Simulation summary

Q: What does RPBE//rev-vdW-DF2 give for the reaction CH3C(CH)CC(CH2)CH3* + O* → CH3C(CH)CC(CH)CH3* + OH* on Ru(10-11)?
A: The activation energy relative to the separately adsorbed reactants is 1.47 eV.

Task: estimate the RPBE//rev-vdW-DF2 result for the reaction CH2CCH2* + O* → CH2CCH* + OH* on Mo(321).
Answer: activation energy relative to the separately adsorbed reactants 1.11 eV

Q: What does RPBE//rev-vdW-DF2 give for the reaction W(N(CH3)2)2* + O* → W(CH3NCH2)(N(CH3)2)* + OH* on W(110)?
A: The activation energy relative to the separately adsorbed reactants is 1.92 eV.

Q: What does RPBE//rev-vdW-DF2 give for the reaction Ir(CH2CHCH2)2* + O* → Ir(CH2CHCH2)(CH2CHCH)* + OH* on Ir(111) (remark: the barrier may be far too high, as the path may not begin at the reactant's lowest pose)?
A: The activation energy relative to the separately adsorbed reactants is 1.22 eV.

Task: estimate the optB88-vdW//rev-vdW-DF2 result for the reaction Al(C2H5)2* + RuF5* → Al(C2H5)2F* + RuF4* on Al-terminated RuAl(100) (remark: the same calculation in rev-vdW-DF2 missed its lab check; a lower minimum lies just before the saddle).
Answer: activation energy relative to the separately adsorbed reactants 0.30 eV

Task: estimate the optB88-vdW//rev-vdW-DF2 result for the reaction NH2* + NH* → NH3* + N* on Mo/N-terminated β-Mo2N(001) (remark: the same calculation in rev-vdW-DF2 missed its lab check).
Answer: activation energy relative to the separately adsorbed reactants 1.07 eV

Q: What does rev-vdW-DF2 give for the elementary step RhCl(PF3)2* + H* → Rh(PF3)2* + HCl* on Al/Rh-terminated RhAl(110) (remark: this method missed its lab check; only an estimate, as no saddle converged; the top lies below the separated reactants or products)?
A: The activation energy relative to the separately adsorbed reactants is 0.54 eV.

Q: What does rev-vdW-DF2 give for the reaction SiI* + H* → HI* + Si* on Si-terminated ZrSi2(021) (axes c < a < b) (remark: this method missed its lab check; a lower path, on which other bonds change too, may exist; only an estimate, as no saddle converged)?
A: The activation energy relative to the separately adsorbed reactants is 1.62 eV.

Q: What does rev-vdW-DF2 give for the reaction MoI4* + SiH3* → MoI3* + SiH3I* on Si-terminated hexagonal MoSi2(10-11) (remark: this method missed its lab check; the surface itself rearranges; close to its periodic image, so may depend on the cell's size; only an estimate, as no saddle converged; further bonds break past the saddle)?
A: The activation energy relative to the separately adsorbed reactants is 1.34 eV.

Q: What does RPBE//rev-vdW-DF2 give for the reaction Al(CH3)3* + TiI4* → Al(CH3)3I* + TiI3* on the Al-terminated Al3Ti(110) surface (remark: close to its periodic image, so may depend on the cell's size; the path may rise further; a much lower path may exist; only an estimate, as no saddle converged)?
A: The activation energy relative to the separately adsorbed reactants is 1.74 eV.

Q: What does optB88-vdW//rev-vdW-DF2 give for the Langmuir–Hinshelwood reaction Pt(CH3)2(CO)2* + H* → Pt(CH3)(CO)2* + CH4* on the Si termination of PtSi(011) (axis convention b < a < c) (remark: the same calculation in rev-vdW-DF2 missed its lab check)?
A: The activation energy relative to the separately adsorbed reactants is 1.22 eV.

Task: estimate the RPBE//rev-vdW-DF2 result for the elementary step CH3N(CH3)CH2C(CH3)O* + O* → CH3N(CH3)CH2C(CH2)O* + OH* on Cu(111) (remark: a lower minimum lies just before the saddle).
Answer: activation energy relative to the separately adsorbed reactants 0.36 eV

Q: What does rev-vdW-DF2 give for the reaction SiN(CH3)2* + H* → HN(CH3)2* + Si* on Si-terminated C54-TiSi2(111) (remark: this method missed its lab check; the saddle is only one stage's, and another may be higher; DFT didn't follow the whole path)?
A: The activation energy relative to the separately adsorbed reactants is 1.07 eV.

Task: estimate the RPBE//rev-vdW-DF2 result for the Al(CH3)3I* + TiI3* ⟶ Al(CH3)2I* + Ti(CH3)I3* step at the Al-terminated γ-TiAl (110) slab (remark: the saddle is only one stage's, and another may be higher; a lower minimum lies just before the saddle; DFT didn't follow the whole path; a reactant or product has no intact minimum).
Answer: activation energy relative to the separately adsorbed reactants 0.44 eV

Task: estimate the RPBE//rev-vdW-DF2 result for the reaction NiCp2* + O* → Ni(cyclo[CCHCHCHCH])(Cp)* + OH* on Ni(111).
Answer: activation energy relative to the separately adsorbed reactants 1.32 eV

Q: What does rev-vdW-DF2 give for the reaction NH3* + I* → NH2* + HI* on Si-terminated CoSi2(111) (remark: this method missed its lab check)?
A: The activation energy relative to the separately adsorbed reactants is 1.51 eV.